DFT results

Crystal, System, Functional, off-center displacement of Ir [Å]
4H-silicon carbide, "Ir substitutional on C (Ir_C), 4H structure, iridium off-center at the quasicubic carbon site, in the -1 charge state", r2SCAN meta-GGA, 0.55